r2SCAN-D4/SMD//B3LYP-D4 with 12 explicit outer waters run on [In(H2O)6]³⁺(aq) + HPO4²⁻(aq) ⇌ [In(HPO4)(H2O)5]⁺(aq) + H2O, ligand, in any protonation state: phosphate (remark: the same calculation in ωB97M-V/SMD missed its lab check; the method's mean absolute error on like measurements is 1.9 log units) finished: log10 of the binding constant at 25 °C = 7.3
ωB97M-V/SMD//B3LYP-D4 with 12 explicit outer waters run on reaction [Fe(H3SiO4)(H2O)5]²⁺ + H3SiO4⁻ ⇌ [Fe(H3SiO4)2(H2O)4]⁺ + H2O in aqueous solution, ligand, in any protonation state: silicate (remark: this method missed its lab check; the method's mean absolute error on like measurements is 1.8 log units) finished: log10 of the binding constant at 25 °C = 5.1, standard Gibbs energy of reaction at 25 °C = -29.2 kJ/mol
ωB97M-V/SMD//B3LYP-D4 with 12 explicit outer waters run on aqueous equilibrium [AuI2]⁻ + I⁻ ⇌ [AuI3]²⁻ (remark: this method missed its lab check; the method's mean absolute error on like measurements is 1.8 log units; a species often fell apart among outer waters) finished: log10 of the binding constant at 25 °C = -4.9, standard Gibbs energy of reaction at 25 °C = 28.2 kJ/mol
ωB97M-V/C-PCM//B3LYP-D4 with no outer waters run on aqueous-phase ligand substitution [Cu(H2O)6]²⁺ + C3H3N2⁻ → [Cu(C3H4N2)(OH)(H2O)3]⁺ + 2 H2O, ligand, in any protonation state: pyrazole (remark: the same calculation in ωB97M-V/SMD missed its lab check) finished: log10 of the binding constant at 25 °C = 20.7
r2SCAN-D4/SMD//B3LYP-D4 with 12 explicit outer waters run on [Fe(H2O)6]³⁺(aq) + C4H4O4²⁻(aq) ⇌ [Fe(C4H5O4)(OH)(H2O)4]⁺(aq) + H2O, ligand, in any protonation state: succinate (remark: the same calculation in ωB97M-V/SMD missed its lab check; the method's mean absolute error on like measurements is 1.9 log units) finished: log10 of the binding constant at 25 °C = 6.0
ωB97M-V/C-PCM//B3LYP-D4 with no outer waters run on the aqueous equilibrium [Cu(C2H8N2)(H2O)3]²⁺ + C2H8N2 ⇌ [Cu(C2H8N2)2(H2O)2]²⁺ + H2O, ligand, in any protonation state: ethylenediamine (remark: the same calculation in ωB97M-V/SMD missed its lab check) finished: log10 of the binding constant at 25 °C = 17.9
ωB97M-V/C-PCM//B3LYP-D4 with no outer waters run on Cu(H2O)4+ + HS- = Cu(HS)(H2O) + 3 H2O (in aqueous solution), ligand, in any protonation state: sulfide (remark: the same calculation in ωB97M-V/SMD missed its lab check) finished: log10 of the binding constant at 25 °C = 15.6
ωB97M-V/C-PCM//B3LYP-D4 with no outer waters run on the aqueous equilibrium [Sc(H2O)7]³⁺ + C3H2O4²⁻ ⇌ [Sc(C3H2O4)(H2O)4]⁺ + 3 H2O, ligand, in any protonation state: malonate (remark: the same calculation in ωB97M-V/SMD missed its lab check) finished: log10 of the binding constant at 25 °C = 34.9
ωB97M-V/C-PCM//B3LYP-D4 with no outer waters run on the aqueous equilibrium [Ca(H2O)9]²⁺ + C3H2O4²⁻ ⇌ [Ca(C3H2O4)(H2O)7] + 2 H2O, ligand, in any protonation state: malonate (remark: the same calculation in ωB97M-V/SMD missed its lab check) finished: log10 of the binding constant at 25 °C = 14.7
r2SCAN-D4/SMD//B3LYP-D4 with no outer waters run on reaction [Cu(H2O)6]²⁺ + C2H6O2 ⇌ [Cu(C2H6O2)(H2O)5]²⁺ + H2O in aqueous solution, ligand, in any protonation state: ethylene glycol (remark: the same calculation in ωB97M-V/SMD missed its lab check; the method's mean absolute error on like measurements is 8.8 log units) finished: log10 of the binding constant at 25 °C = 0.8
r2SCAN-D4/SMD//B3LYP-D4 with no outer waters run on reaction [Pt(H2O)4]²⁺ + C6H4N3⁻ ⇌ [Pt(C6H5N3)(OH)(H2O)2]⁺ + H2O in aqueous solution, ligand, in any protonation state: benzotriazole (remark: the same calculation in ωB97M-V/SMD missed its lab check; the method's mean absolute error on like measurements is 8.8 log units) finished: log10 of the binding constant at 25 °C = 28.1
ωB97M-V/SMD//B3LYP-D4 with no outer waters run on the aqueous equilibrium [Ni(NH2OH)2(H2O)4]²⁺ + NH2OH ⇌ [Ni(NH2OH)3(H2O)3]²⁺ + H2O, ligand, in any protonation state: hydroxylamine (remark: this method missed its lab check; the method's mean absolute error on like measurements is 8.1 log units) finished: log10 of the binding constant at 25 °C = 2.6, standard Gibbs energy of reaction at 25 °C = -14.6 kJ/mol
DLPNO-CCSD(T)/CBS//B3LYP-D4 plus ωB97M-V/SMD solvation with no outer waters run on the aqueous equilibrium [Sn(H2O)5]²⁺ + C2H2N3⁻ ⇌ [Sn(C2H3N3)(OH)(H2O)2]⁺ + 2 H2O, ligand, in any protonation state: 1,2,4-triazole (remark: the same calculation in ωB97M-V/SMD missed its lab check; the method's mean absolute error on like measurements is 9.5 log units) finished: log10 of the binding constant at 25 °C = 16.7
PBE0-D3(BJ)/SMD//B3LYP-D4 with no outer waters run on the aqueous equilibrium [Al(H2O)6]³⁺ + C3H6NO3⁻ ⇌ [Al(C3H6NO3)(H2O)4]²⁺ + 2 H2O, ligand, in any protonation state: L-serinate (remark: the same calculation in ωB97M-V/SMD missed its lab check; the method's mean absolute error on like measurements is 8.8 log units) finished: log10 of the binding constant at 25 °C = 20.6
PBE0-D3(BJ)/SMD//B3LYP-D4 with 12 explicit outer waters run on binding of C2H8N2 to [In(H2O)6]³⁺ in water to give [In(C2H8N2)(H2O)4]³⁺ and 2 H2O, ligand, in any protonation state: ethylenediamine (remark: the same calculation in ωB97M-V/SMD missed its lab check; the method's mean absolute error on like measurements is 2.2 log units; a structure keeps a stray imaginary mode) finished: log10 of the binding constant at 25 °C = 13.5
ωB97M-V/C-PCM//B3LYP-D4 with no outer waters run on solution-phase equilibrium C6H4O2²⁻ + [Sr(H2O)9]²⁺ ⇌ [Sr(C6H4O2)(H2O)6]⁰ + 3 H2O (solvent: water), ligand, in any protonation state: catecholate (remark: the same calculation in ωB97M-V/SMD missed its lab check) finished: log10 of the binding constant at 25 °C = 20.6
PBE0-D3(BJ)/SMD//B3LYP-D4 with no outer waters run on [CrF5(H2O)]2- + F- = [CrF6]3- + H2O (aqueous) (remark: the same calculation in ωB97M-V/SMD missed its lab check; the method's mean absolute error on like measurements is 8.8 log units) finished: log10 of the binding constant at 25 °C = 6.5
r2SCAN-D4/SMD//B3LYP-D4 with 12 explicit outer waters run on the aqueous equilibrium [Cu(C2H4NO2)(H2O)] + C2H4NO2⁻ ⇌ [Cu(C2H4NO2)2]⁻ + H2O, ligand, in any protonation state: glycinate (remark: the same calculation in ωB97M-V/SMD missed its lab check; the method's mean absolute error on like measurements is 1.9 log units) finished: log10 of the binding constant at 25 °C = 4.1
r2SCAN-D4/SMD//B3LYP-D4 with 12 explicit outer waters run on binding of C10H8N2 to [In(H2O)6]³⁺ in water to give [In(C10H8N2)(H2O)4]³⁺ and 2 H2O, ligand, in any protonation state: 2,2′-bipyridine (remark: the same calculation in ωB97M-V/SMD missed its lab check; the method's mean absolute error on like measurements is 1.9 log units) finished: log10 of the binding constant at 25 °C = 7.8
PBE0-D3(BJ)/SMD//B3LYP-D4 with 12 explicit outer waters run on binding of NO3⁻ to [Ag(H2O)4]⁺ in water to form [Ag(NO3)(H2O)3] and H2O, ligand, in any protonation state: nitrate (remark: the same calculation in ωB97M-V/SMD missed its lab check; the method's mean absolute error on like measurements is 2.2 log units) finished: log10 of the binding constant at 25 °C = -0.2
PBE0-D3(BJ)/SMD//B3LYP-D4 with no outer waters run on binding of C2H8N2 to [Ru(C2H8N2)(H2O)4]³⁺ in water to give [Ru(C2H8N2)2(H2O)2]³⁺ and 2 H2O, ligand, in any protonation state: ethylenediamine (remark: the same calculation in ωB97M-V/SMD missed its lab check; the method's mean absolute error on like measurements is 8.8 log units) finished: log10 of the binding constant at 25 °C = 25.1
ωB97M-V/SMD//B3LYP-D4 with 12 explicit outer waters run on solution-phase equilibrium C2H2O2S²⁻ + [Cu(H2O)6]²⁺ ⇌ [Cu(C2H2O2S)(H2O)3]⁰ + 3 H2O (solvent: water), ligand, in any protonation state: thioglycolate (remark: this method missed its lab check; the method's mean absolute error on like measurements is 1.8 log units) finished: log10 of the binding constant at 25 °C = 14.3, standard Gibbs energy of reaction at 25 °C = -81.8 kJ/mol
ωB97M-V/C-PCM//B3LYP-D4 with no outer waters run on [Fe(H2O)6]3+ + C5HF6O2- = [Fe(C5HF6O2)(H2O)4]2+ + 2 H2O (aqueous), ligand, in any protonation state: hexafluoroacetylacetonate (remark: the same calculation in ωB97M-V/SMD missed its lab check) finished: log10 of the binding constant at 25 °C = 17.6
PBE0-D3(BJ)/SMD//B3LYP-D4 with no outer waters run on binding of C3H10N2 to [Ru(H2O)6]³⁺ in water to give [Ru(C3H10N2)(H2O)4]³⁺ and 2 H2O, ligand, in any protonation state: 1,3-diaminopropane (remark: the same calculation in ωB97M-V/SMD missed its lab check; the method's mean absolute error on like measurements is 8.8 log units) finished: log10 of the binding constant at 25 °C = 31.0
PBE0-D3(BJ)/SMD//B3LYP-D4 with no outer waters run on NH2OH binding to [Ce(H2O)8]³⁺ in water (giving [Ce(NH2OH)(H2O)7]³⁺ + H2O), ligand, in any protonation state: hydroxylamine (remark: the same calculation in ωB97M-V/SMD missed its lab check; the method's mean absolute error on like measurements is 8.8 log units) finished: log10 of the binding constant at 25 °C = 1.0
r2SCAN-D4/SMD//B3LYP-D4 with no outer waters run on the aqueous equilibrium [Fe(H2O)6]²⁺ + C2H8N2 ⇌ [Fe(C2H8N2)(H2O)4]²⁺ + 2 H2O, ligand, in any protonation state: ethylenediamine (remark: the same calculation in ωB97M-V/SMD missed its lab check; the method's mean absolute error on like measurements is 8.8 log units) finished: log10 of the binding constant at 25 °C = 10.5
r2SCAN-D4/SMD//B3LYP-D4 with no outer waters run on the aqueous equilibrium [Bi(H2O)8]³⁺ + C2H3N3 ⇌ [Bi(C2H3N3)(H2O)7]³⁺ + H2O, ligand, in any protonation state: 1,2,4-triazole (remark: the same calculation in ωB97M-V/SMD missed its lab check; the method's mean absolute error on like measurements is 8.8 log units) finished: log10 of the binding constant at 25 °C = -0.4
ωB97M-V/C-PCM//B3LYP-D4 with no outer waters run on aqueous equilibrium [Al(H2O)6]³⁺ + C10H12N2O8⁴⁻ ⇌ [Al(C10H12N2O8)]⁻ + 6 H2O, ligand, in any protonation state: ethylenediaminetetraacetate (remark: the same calculation in ωB97M-V/SMD missed its lab check) finished: log10 of the binding constant at 25 °C = 89.8
DLPNO-CCSD(T)/CBS//B3LYP-D4 plus ωB97M-V/SMD solvation with no outer waters run on ligand substitution [Zn(NH3)3(H2O)3]²⁺ + NH3 ⇄ [Zn(NH3)4]²⁺ + 3 H2O in aqueous medium (remark: the same calculation in ωB97M-V/SMD missed its lab check; the method's mean absolute error on like measurements is 9.5 log units) finished: log10 of the binding constant at 25 °C = 11.0
PBE0-D3(BJ)/SMD//B3LYP-D4 with no outer waters run on the aqueous equilibrium [Sr(H2O)9]²⁺ + C2H6O7P2²⁻ ⇌ [Sr(C2H6O7P2)(H2O)5] + 4 H2O, ligand, in any protonation state: 1-hydroxyethane-1,1-diphosphonate (remark: the same calculation in ωB97M-V/SMD missed its lab check; the method's mean absolute error on like measurements is 8.8 log units) finished: log10 of the binding constant at 25 °C = 12.2
ωB97M-V/SMD//B3LYP-D4 with no outer waters run on aqueous equilibrium [Cr(H2O)6]³⁺ + C2H4O7P2⁴⁻ ⇌ [Cr(C2H4O7P2)(H2O)4]⁻ + 2 H2O, ligand, in any protonation state: 1-hydroxyethane-1,1-diphosphonate (remark: this method missed its lab check; the method's mean absolute error on like measurements is 8.1 log units) finished: log10 of the binding constant at 25 °C = 51.0, standard Gibbs energy of reaction at 25 °C = -290.9 kJ/mol
PBE0-D3(BJ)/SMD//B3LYP-D4 with no outer waters run on the aqueous equilibrium [Au(H2O)2]⁺ + C6H4N3⁻ ⇌ [Au(C6H4N3)(H2O)] + H2O, ligand, in any protonation state: benzotriazole (remark: the same calculation in ωB97M-V/SMD missed its lab check; the method's mean absolute error on like measurements is 8.8 log units) finished: log10 of the binding constant at 25 °C = 20.2